Calculated properties

formula & space group & system & functional & remark & result & expt. \\
\hline
TaTiSTe$_3$ & P3m1 & with the lattice vectors of ZrTaSTe$_3$ & r2SCAN & - & DOS within ~0.2 eV of E$_F$ 0.642 states/eV per atom & - \\
Ga$_3$WMo$_2$O$_{12}$ & C2/m & - & SevenNet-l3i5 (machine-learned potential) & - & min. optical phonon freq. at Γ (imag. as negative) -83.51 cm^-1 & - \\
Au3InSnBi & R3 & - & r2SCAN & - & formation enthalpy 0.0 eV atom⁻¹ & - \\
silver cyanide & R3m & - & TPSSh & - & theoretical VBM–CBM gap 4.3 eV & - \\
Zn4ScGaO7 & P63/mmc & - & MACE-MPA-0+D3(BJ) (machine-learned potential) & - & min. optical phonon freq. at Γ (imag. as negative) 23.93 cm^-1 & - \\
Ag4In3Sb & Cmmm & - & SCAN+rVV10 & - & theoretical VBM–CBM gap 0.0 eV & - \\
BiSb$_3$P$_4$S$_4$ & P1 & - & HSE06+D3(BJ) & - & theoretical VBM–CBM gap 1.4 eV & - \\
MnSrTeO$_6$ & P312 & - & DD-r2SCANH & - & net magnetic moment μ 0.3 μB/atom & - \\
BaGe$_3$O$_4$ & P$\bar{6}$2c & - & WC & - & electron effective mass 0.46 m₀ & - \\
AlWO$_4$ & Immm & - & PBEsol & - & DOS within ~0.4 eV of E$_F$ 0.347 states/eV per atom & - \\
MgHfN2 & P3m1 & - & RPA@r2SCAN & - & formation enthalpy -1.5 eV atom⁻¹ & - \\
layered perovskite Ta$_2$SrK$_2$O$_7$ & - & ε = -3% along [110], all other strain components zero & PET-MAD-S 1.6 (machine-learned potential) & - & E(ε) − E(0) 10.32 meV/atom; uniaxial stress σ (positive in tension) -7.881 GPa & - \\
AlSF & P$\bar{1}$ & - & HSE06+D3(BJ) & - & volume per atom 16 A^3/atom & - \\
Zn$_3$Pt$_{12}$Cr & P4/mmm & - & WC & - & net magnetic moment μ 0.1 μB/atom & - \\
BiGaSO6 & P312 & - & PET-OMAD-S+D3(BJ) (machine-learned potential) & - & second-order elastic constant C$_{44}$ 81.60 GPa; VRH Poisson's ratio 0.309; longitudinal acoustic velocity (polycrystalline average) 6.234 km/s; transverse acoustic velocity v$_T$ in polycrystalline form 3.278 km/s; θ$_D$ from the mean sound velocity 489.6 K & - \\
CdUBa$_2$O$_6$ & Fm$\bar{3}$m & - & r2SCAN & - & volume per atom 16 A^3/atom & - \\
dicalcium silicate & P2$_1$/m & - & PBEsol & - & formation enthalpy -3.1 eV atom⁻¹ & Ca2SiO4 (β, P21/c): formation enthalpy -551.5 kcal/mol, or -3.416 eV/atom (298 K) \\
Mg2SbN3 & C2/c & - & r2SCAN & - & θ$_D$ from the mean sound velocity 560.6 K & - \\
ordered In$_{0.5}$Ga$_{0.5}$Te & I222 & at 0.5 GPa & r2SCAN & - & distance from Ga to its farthest first-shell neighbor 3.627 Å; volumetric change -1.983 % & - \\
Ti$_4$HfC$_4$P & I4/mmm & - & LDA & doubtful: it includes the strain energy of another functional's geometry & formation enthalpy -0.8 eV atom⁻¹ & - \\
epsilon-tantalum nitride & P$\bar{6}$2m & sheared by +3.6% between the [1$\bar{1}$00] and [11$\bar{2}$0] axes & HSE06 & - & DOS within ~0.2 eV of E$_F$ 0.066 states/eV per atom & - \\
AuAgRh$_2$Ba$_4$N$_2$ & P4/mmm & P4/mmm ordering, 0% unlike pairs & PET-OMat-S (machine-learned potential) & - & volume per atom 26 A^3/atom & - \\
zinc titanium nitride & P3m1 & - & r2SCAN+rVV10 & - & theoretical minimum direct band gap 1.642 eV & - \\
delta-Al$_3$Pd$_2$ & P$\bar{3}$m1 & -2% uniaxial deformation along [1$\bar{1}$00] & CHGNet 0.3.0 (machine-learned potential) & - & volume per atom 16 A^3/atom & - \\